First-principles data

At the RPBE level, cubic gallium(III) antimonide (GaSb) (#216) (under (001)[110] shear, all other stress components relaxed) (remark: not checked against measurements) shows an engineering shear strain γm corresponding to the stress maximum of 28 %.
According to DFT-PBEsol, cubic wolfram (W) (#223) (A15-type, sheared along [010] on the (001) plane, remaining stresses relaxed to zero) (remark: not checked against measurements) has an engineering shear strain γm corresponding to the stress maximum of 35 %.
At the DFT-r2SCAN level, TiO2 (I41/amd) (anatase structure, in shear on (011) along [100], other stresses relaxed) (remark: not checked against measurements) shows an engineering shear strain γm corresponding to the stress maximum of 14.9 %.
According to DFT-PBEsol, Mo3Si (Pm-3n) (Cr3Si-type structure, in shear on (011) along [100], other stresses relaxed) (remark: not checked against measurements; in r2SCAN an instability sets in before the peak) has an engineering shear strain γm corresponding to the stress maximum of 28 %.
According to DFT-r2SCAN, orthorhombic hafnium(IV) oxide (HfO₂) (#29) (polar orthorhombic structure with a > c > b, (001) plane sheared in the [010] direction, all other stresses relaxed to zero) (remark: not checked against measurements; the crystal gives way abruptly) has an engineering shear strain γm corresponding to the stress maximum of 10.9 %.
At the RPBE level, tetragonal copper dialuminide (CuAl₂) (#140) (C16-type, sheared along [111̄] on the (011) plane, remaining stresses relaxed to zero) (remark: not checked against measurements) shows an engineering shear strain γm corresponding to the stress maximum of 22.9 %.
At the DFT-r2SCAN level, tetragonal diplatinum silicide (Pt₂Si) (#139) (under (011)[100] shear, all other stress components relaxed) (remark: not checked against measurements; the crystal gives way abruptly) shows an engineering shear strain γm corresponding to the stress maximum of 8.3 %.
At the RPBE level, hexagonal niobium disilicide (NbSi₂) (#180) (C40-type, sheared along [0001] on the (112̄0) plane, remaining stresses relaxed to zero) (remark: not checked against measurements; in r2SCAN an instability sets in before the peak) shows an engineering shear strain γm corresponding to the stress maximum of 21 %.
According to DFT-r2SCAN, cubic boron monoarsenide (BAs) (#216) (under (111)[11̄0] shear, all other stress components relaxed) (remark: not checked against measurements) has an engineering shear strain γm corresponding to the stress maximum of 31.5 %.
At the DFT-PBEsol level, tetragonal silicon(IV) oxide (SiO₂) (#92) (α-cristobalite, shear on (010) along [100], other stresses relaxed) (remark: not checked against measurements; in r2SCAN an instability sets in before the peak) shows an engineering shear strain γm corresponding to the stress maximum of 56 %.
At the DFT-PBEsol level, orthorhombic disilicon dinitride oxide (Si₂N₂O) (#36) (sinoite, axes with c < b < a, shearing (001) in [110], with the rest of the stress tensor relaxed) (remark: not checked against measurements; the crystal gives way abruptly) shows an engineering shear strain γm corresponding to the stress maximum of 28 %.
According to DFT-r2SCAN, Rh2Si (Pnma) (Co2Si-type structure, axes b < a < c, in shear on (010) along [001], other stresses relaxed) (remark: not checked against measurements; the functionals may not fail in the same way) has an engineering shear strain γm corresponding to the stress maximum of 28 %.
According to DFT-PBEsol, cubic diindium trioxide (In₂O₃) (#206) (bixbyite structure, shear on (011) along [11̄1], other stress components relaxed) (remark: not checked against measurements; earlier instabilities weren't tested) has an engineering shear strain γm corresponding to the stress maximum of 24.5 %.
At the RPBE level, cubic common salt (NaCl) (#225) (under (001)[110] shear, all other stress components relaxed) (remark: not checked against measurements) shows an engineering shear strain γm corresponding to the stress maximum of 28 %.
At the rev-vdW-DF2 level, hexagonal boron nitride (BN) (#194) (layered hexagonal form, shear on (0001) in [11̄00], remaining stress components zero) (remark: not checked against measurements) shows an engineering shear strain γm corresponding to the stress maximum of 8.8 %.
According to DFT-r2SCAN, tetragonal niobium monophosphide (NbP) (#109) (NbAs prototype, fully relaxed shear in the (001)[110] slip system) (remark: not checked against measurements) has an engineering shear strain γm corresponding to the stress maximum of 21 %.
At the DFT-r2SCAN level, hexagonal vanadium disilicide (VSi₂) (#180) (C40-type, sheared along [1̄21̄0] on the (0001) plane, remaining stresses relaxed to zero) (remark: not checked against measurements) shows an engineering shear strain γm corresponding to the stress maximum of 20.1 %.
According to DFT-r2SCAN, hexagonal moly disilicide (MoSi₂) (#180) (C40-type, sheared along [1̄21̄0] on the (0001) plane, remaining stresses relaxed to zero) (remark: not checked against measurements; treated as a metal, though r2SCAN gives it a small gap) has an engineering shear strain γm corresponding to the stress maximum of 21 %.